Computed values

## BaLaCuO2(BO3) in P4bm
r²SCAN and HSE06 results
high-frequency relative permittivity: 4.06
lattice contribution to the static dielectric constant: 12.2
RI: 2.01
linear birefringence: 0.137
sub-bandgap reflectance: 0.113
α_el: 14.1 Å³ per formula unit

## cubic trilithium bismuthide in Fm-3m
DFT-r2SCAN results
high-frequency relative permittivity: 10.7
lattice contribution to the static dielectric constant: 14.4
RI: 3.27
linear birefringence: 0.000
sub-bandgap reflectance: 0.282
α_el: 13.7 Å³ per formula unit

## Ba3Mo2O8 in C2
DFT-HSE06 results
high-frequency relative permittivity: 3.75
RI: 1.94
linear birefringence: 0.018
sub-bandgap reflectance: 0.102
α_el: 25.1 Å³ per formula unit

## β-bismuth orthoniobate
DFT-HSE06 results
high-frequency relative permittivity: 5.35
RI: 2.31
linear birefringence: 0.107
sub-bandgap reflectance: 0.157
α_el: 11.7 Å³ per formula unit

## LiLa2RuO6 in P21/c
DFT-HSE06 results
high-frequency relative permittivity: 5.06
RI: 2.25
linear birefringence: 0.039
sub-bandgap reflectance: 0.148
α_el: 16.9 Å³ per formula unit

## Sr4MnSn3O12 in Im-3m
DFT-HSE06 results
high-frequency relative permittivity: 4.30
RI: 2.07
linear birefringence: 0.000
sub-bandgap reflectance: 0.122
α_el: 32.0 Å³ per formula unit

## NiU3O10 in P-1
r²SCAN+U and HSE06 results
high-frequency relative permittivity: 4.40
lattice contribution to the static dielectric constant: 9.03
RI: 2.10
linear birefringence: 0.149
sub-bandgap reflectance: 0.125
α_el: 25.6 Å³ per formula unit

## GaPSe2S2 in P1
DFT-HSE06 results
high-frequency relative permittivity: 5.72
RI: 2.39
linear birefringence: 0.100
sub-bandgap reflectance: 0.168
α_el: 21.0 Å³ per formula unit

## PbCu(SO4)(OH)2 in P21/m
r²SCAN+rVV10 and HSE06 results
high-frequency relative permittivity: 3.29
lattice contribution to the static dielectric constant: 9.96
RI: 1.81
linear birefringence: 0.049
sub-bandgap reflectance: 0.084
α_el: 12.6 Å³ per formula unit
measured: refractive index = 1.83 (linarite, at 589 nm, birefringent, single value), size of the birefringence = 0.05 (linarite)

## Ti3O3N2 in Cm
DFT-r2SCAN results
high-frequency relative permittivity: 7.68
lattice contribution to the static dielectric constant: 31.0
RI: 2.77
linear birefringence: 0.210
sub-bandgap reflectance: 0.221
α_el: 15.1 Å³ per formula unit

## LaIrO5 in P-1
DFT-HSE06 results
high-frequency relative permittivity: 6.72
RI: 2.59
linear birefringence: 0.350
sub-bandgap reflectance: 0.196
α_el: 16.2 Å³ per formula unit

## LuVO3 perovskite
DFT-HSE06 results
high-frequency relative permittivity: 4.70
RI: 2.17
linear birefringence: 0.054
sub-bandgap reflectance: 0.136
α_el: 7.21 Å³ per formula unit

## potassium carbodiimide in C2/m
DFT-r2SCAN results
high-frequency relative permittivity: 2.62
lattice contribution to the static dielectric constant: 3.77
RI: 1.62
linear birefringence: 0.265
sub-bandgap reflectance: 0.056
α_el: 7.50 Å³ per formula unit

## AgPtAsO6 in P-31c
DFT-HSE06 results
high-frequency relative permittivity: 39.4
RI: 6.28
linear birefringence: 3.094
sub-bandgap reflectance: 0.526
α_el: 22.5 Å³ per formula unit

## yavapaiite-type BaGe(PO4)2 in C2/m
DFT-HSE06 results
high-frequency relative permittivity: 2.74
RI: 1.66
linear birefringence: 0.031
sub-bandgap reflectance: 0.061
α_el: 13.7 Å³ per formula unit

## alpha-NaFeO2-type SrHfN2 in R-3m
DFT-r2SCAN results
high-frequency relative permittivity: 8.57
lattice contribution to the static dielectric constant: 99.6
RI: 2.93
linear birefringence: 0.152
sub-bandgap reflectance: 0.241
α_el: 9.76 Å³ per formula unit

## thorium(IV) selenite in P21/c
DFT-HSE06 results
high-frequency relative permittivity: 3.44
RI: 1.85
linear birefringence: 0.088
sub-bandgap reflectance: 0.090
α_el: 15.0 Å³ per formula unit

## CaNi(SeO4)2 in R-3
r²SCAN+U and HSE06 results
remark: has imaginary modes
high-frequency relative permittivity: 3.22
RI: 1.79
linear birefringence: 0.049
sub-bandgap reflectance: 0.081
α_el: 14.7 Å³ per formula unit
max. polar LO freq.: 922 cm^-1

## Be2Ge2AsP3 in C2
DFT-r2SCAN results
high-frequency relative permittivity: 9.96
lattice contribution to the static dielectric constant: 1.14
RI: 3.16
linear birefringence: 0.047
sub-bandgap reflectance: 0.269
α_el: 25.8 Å³ per formula unit

## V2Si4O11 in P-1
r²SCAN+U and HSE06 results
high-frequency relative permittivity: 3.04
lattice contribution to the static dielectric constant: 4.50
RI: 1.74
linear birefringence: 0.116
sub-bandgap reflectance: 0.074
α_el: 19.0 Å³ per formula unit

## Rb2W2O7 in P21/c
DFT-HSE06 results
high-frequency relative permittivity: 3.56
RI: 1.89
linear birefringence: 0.209
sub-bandgap reflectance: 0.094
α_el: 18.7 Å³ per formula unit

## RbCaSb in P4/nmm
DFT-HSE06 results
high-frequency relative permittivity: 5.42
RI: 2.33
linear birefringence: 0.150
sub-bandgap reflectance: 0.159
α_el: 17.2 Å³ per formula unit

## CaMgSnF6 in P312
DFT-HSE06 results
high-frequency relative permittivity: 2.40
RI: 1.55
linear birefringence: 0.006
sub-bandgap reflectance: 0.046
α_el: 10.2 Å³ per formula unit

## bismuth metasilicate in C2/c
DFT-r2SCAN results
high-frequency relative permittivity: 4.58
lattice contribution to the static dielectric constant: 31.6
RI: 2.14
linear birefringence: 0.099
sub-bandgap reflectance: 0.132
α_el: 15.3 Å³ per formula unit

## NaBa4Bi3O12 in Im-3m
DFT-r2SCAN results
remark: has imaginary modes
high-frequency relative permittivity: 4.65
RI: 2.16
linear birefringence: 0.000
sub-bandgap reflectance: 0.134
α_el: 41.1 Å³ per formula unit
max. polar LO freq.: 675 cm^-1

## SrTe2F10 in C2/c
r²SCAN and r²SCAN+rVV10 results
high-frequency relative permittivity: 2.58
lattice contribution to the static dielectric constant: 6.93
RI: 1.61
linear birefringence: 0.079
sub-bandgap reflectance: 0.054
α_el: 14.8 Å³ per formula unit

## BiGaAl2O6 in C2/c
DFT-r2SCAN results
remark: has imaginary modes
high-frequency relative permittivity: 3.84
RI: 1.96
linear birefringence: 0.155
sub-bandgap reflectance: 0.105
α_el: 14.6 Å³ per formula unit
max. polar LO freq.: 861 cm^-1

## HfZrS6 in Pm
DFT-HSE06 results
high-frequency relative permittivity: 6.48
RI: 2.55
linear birefringence: 0.478
sub-bandgap reflectance: 0.190
α_el: 25.5 Å³ per formula unit

## In3AlSb4 in P-43m
DFT-HSE06 results
high-frequency relative permittivity: 12.5
RI: 3.53
linear birefringence: 0.000
sub-bandgap reflectance: 0.312
α_el: 50.2 Å³ per formula unit

## C2H3AgN4 in C2/c
DFT-HSE06 results
high-frequency relative permittivity: 3.03
RI: 1.74
linear birefringence: 0.210
sub-bandgap reflectance: 0.073
α_el: 9.63 Å³ per formula unit

## Y3Cu3Sb4 in I-43d
DFT-r2SCAN results
high-frequency relative permittivity: 22.6
lattice contribution to the static dielectric constant: 7.99
RI: 4.75
linear birefringence: 0.000
sub-bandgap reflectance: 0.425
α_el: 45.9 Å³ per formula unit

## PtSnS4 in P2/m
DFT-HSE06 results
high-frequency relative permittivity: 8.62
RI: 2.94
linear birefringence: 0.830
sub-bandgap reflectance: 0.242
α_el: 21.5 Å³ per formula unit